First-principles data

PBE0-D3(BJ)//ωB97X-D3(BJ) predicts that the gas-phase dissociative ionization e⁻ + Nb(OH)4 → Nb(OH)3⁺ + OH + 2 e⁻ (remark: not checked against measurements) has a thermochemical threshold Eth(0 K) of 10.70 eV. r2SCAN-D4//ωB97X-D3(BJ) gives the gas-phase dissociative ionization e⁻ + PEt2 → PEt⁺ + C2H5 + 2 e⁻ (remark: not checked against measurements) a thermochemical threshold Eth(0 K) of 10.67 eV. ωB97M-V//ωB97X-D3(BJ) gives the polar dissociation of an isolated SiFBr molecule to SiF⁺ and Br⁻ by electron impact (remark: not checked against measurements) a thermochemical threshold Eth(0 K) of 7.86 eV. PBE0-D3(BJ)//ωB97X-D3(BJ) gives the gas-phase dissociative electron attachment e⁻ + HfCl(OMe)3 → Hf(OMe)3 + Cl⁻ (remark: not checked against measurements) a thermochemical threshold Eth(0 K) of 1.82 eV. r2SCAN-D4//ωB97X-D3(BJ) gives the gas-phase dissociative electron attachment e⁻ + Mg(SiH3)Cl → Mg(SiH3) + Cl⁻ (remark: not checked against measurements) a thermochemical threshold Eth(0 K) of 1.22 eV. PBE0-D3(BJ)//ωB97X-D3(BJ) gives the fragmentation of gaseous BH(OH) into BH and OH⁻ upon electron capture (remark: not checked against measurements) a thermochemical threshold Eth(0 K) of 4.25 eV. ωB97M-V//ωB97X-D3(BJ) gives the gas-phase dissociative ionization e⁻ + CS → C + S⁺ + 2 e⁻ (remark: not checked against measurements) a thermochemical threshold Eth(0 K) of 17.73 eV. ωB97M-V//ωB97X-D3(BJ) predicts that the dissociative attachment process e + InOBr → O⁻ + InBr in the gas phase (remark: not checked against measurements) has a thermochemical threshold Eth(0 K) of 0.65 eV. r2SCAN-D4//ωB97X-D3(BJ) gives TeS⁻ formation by electron attachment to gas-phase TeS2 with loss of a neutral sulfur atom (remark: not checked against measurements) a thermochemical threshold Eth(0 K) of 0.76 eV. r2SCAN-D4//ωB97X-D3(BJ) gives the polar dissociation of an isolated GeH3Br molecule to GeH3⁺ and Br⁻ by electron impact (remark: not checked against measurements) a thermochemical threshold Eth(0 K) of 8.31 eV. CCSD(T)//ωB97X-D3(BJ) predicts that the appearance of H⁺ from gaseous WHCl2 under electron impact (co-products: WCl2 + 2 e⁻) (remark: not checked against measurements; a ground state's spin is unsure) has a thermochemical threshold Eth(0 K) of 16.55 eV. B2GP-PLYP-D3(BJ)//ωB97X-D3(BJ) gives the gas-phase dissociative electron attachment e⁻ + RuEt → Ru + C2H5⁻ (remark: not checked against measurements; a species has a lower, rearranged form; an atom's spin-orbit lowering may be too small) a thermochemical threshold Eth(0 K) of 2.43 eV. CCSD(T)//ωB97X-D3(BJ) gives the gas-phase dissociative electron attachment e⁻ + SiI3 → SiI2⁻ + I (remark: not checked against measurements) a thermochemical threshold Eth(0 K) of -0.32 eV. B2GP-PLYP-D3(BJ)//ωB97X-D3(BJ) gives the gas-phase ion-pair formation e⁻ + InMe3(OH2) → InMe3⁻ + H2O⁺ + e⁻ (remark: not checked against measurements) a thermochemical threshold Eth(0 K) of 12.66 eV. r2SCAN-D4//ωB97X-D3(BJ) predicts that dissociative electron attachment to gas-phase BiBr producing Bi⁻ and Br (remark: not checked against measurements) has a thermochemical threshold Eth(0 K) of 1.63 eV. B2GP-PLYP-D3(BJ)//ωB97X-D3(BJ) gives SnCl(NH2)⁻ formation by electron attachment to gas-phase SnCl2(NH2) with loss of a neutral chlorine atom (remark: not checked against measurements) a thermochemical threshold Eth(0 K) of 1.03 eV. PBE0-D3(BJ)//ωB97X-D3(BJ) predicts that the polar dissociation of an isolated TiF2(OH)2 molecule to TiF(OH)2⁺ and F⁻ by electron impact (remark: not checked against measurements) has a thermochemical threshold Eth(0 K) of 10.36 eV. r2SCAN-D4//ωB97X-D3(BJ) gives the gas-phase dissociative electron attachment e⁻ + GaMe(OiPr) → Ga(OiPr) + CH3⁻ (remark: not checked against measurements) a thermochemical threshold Eth(0 K) of 1.04 eV. ωB97M-V//ωB97X-D3(BJ) predicts that the dissociative attachment process e + MgClBr → Br⁻ + MgCl in the gas phase (remark: not checked against measurements) has a thermochemical threshold Eth(0 K) of 0.88 eV. B2GP-PLYP-D3(BJ)//ωB97X-D3(BJ) predicts that the reaction LaCl2(NCO)(g) + e⁻ → LaCl2(g) + NCO⁺(g) + 2e⁻ (remark: not checked against measurements) has a thermochemical threshold Eth(0 K) of 17.01 eV. CCSD(T)//ωB97X-D3(BJ) predicts that AlHCl⁻ formation by electron attachment to gas-phase AlHFCl with loss of a neutral fluorine atom (remark: not checked against measurements) has a thermochemical threshold Eth(0 K) of 5.16 eV. ωB97M-V//ωB97X-D3(BJ) predicts that the gas-phase dissociative electron attachment e⁻ + HfPhCl3 → HfPhCl2 + Cl⁻ (remark: not checked against measurements) has a thermochemical threshold Eth(0 K) of 1.81 eV. B2GP-PLYP-D3(BJ)//ωB97X-D3(BJ) gives the gas-phase ion-pair formation e⁻ + Hacnac → acnac⁺ (rearranged) + H⁻ + e⁻ (parent molecule: 4-methylamino-3-penten-2-one, acnac: the neutral radical of the 4-methylamino-3-penten-2-onato ligand) (remark: not checked against measurements) a thermochemical threshold Eth(0 K) of 9.57 eV. r2SCAN-D4//ωB97X-D3(BJ) gives the gas-phase dissociative electron attachment e⁻ + Ti(NH2)2(NMe2) → Ti(NH2)2 + NMe2⁻ (remark: not checked against measurements) a thermochemical threshold Eth(0 K) of 3.11 eV. PBE0-D3(BJ)//ωB97X-D3(BJ) gives the ionizing electron–NiCl2(OH2) collision in the gas phase that yields the NiCl2 cation, a neutral H2O fragment and 2 free electrons (remark: not checked against measurements; a ground state's spin is unsure) a thermochemical threshold Eth(0 K) of 11.99 eV. B2GP-PLYP-D3(BJ)//ωB97X-D3(BJ) predicts that the polar dissociation of an isolated ReH3 molecule to ReH2⁺ and H⁻ by electron impact (remark: not checked against measurements; a ground state's spin is unsure) has a thermochemical threshold Eth(0 K) of 9.57 eV. r2SCAN-D4//ωB97X-D3(BJ) gives the appearance of Cl⁺ from gaseous InCl3(OH2) under electron impact (co-products: InCl2(OH2) + 2 e⁻) (remark: not checked against measurements) a thermochemical threshold Eth(0 K) of 16.80 eV. PBE0-D3(BJ)//ωB97X-D3(BJ) gives the reaction Si(SiH3)F3(g) + e⁻ → SiF3⁻(g) + SiH3⁺(g) + e⁻ (remark: not checked against measurements) a thermochemical threshold Eth(0 K) of 9.36 eV. CCSD(T)//ωB97X-D3(BJ) predicts that the gas-phase dissociative electron attachment e⁻ + GeHEt2 → GeHEt⁻ + C2H5 (remark: not checked against measurements) has a thermochemical threshold Eth(0 K) of 1.16 eV. B2GP-PLYP-D3(BJ)//ωB97X-D3(BJ) gives the gas-phase ion-pair formation e⁻ + AlMe3(AsH3) → AlMe2(AsH3)⁺ + CH3⁻ + e⁻ (remark: not checked against measurements) a thermochemical threshold Eth(0 K) of 8.77 eV. r2SCAN-D4//ωB97X-D3(BJ) gives the gas-phase dissociative ionization e⁻ + TaCl5(NCMe) → TaCl5⁺ + MeCN + 2 e⁻ (NCMe: acetonitrile) (remark: not checked against measurements) a thermochemical threshold Eth(0 K) of 10.93 eV. CCSD(T)//ωB97X-D3(BJ) predicts that the dissociative attachment process e + RuI(CO)2 → I⁻ + Ru(CO)2 in the gas phase (remark: not checked against measurements) has a thermochemical threshold Eth(0 K) of -0.25 eV.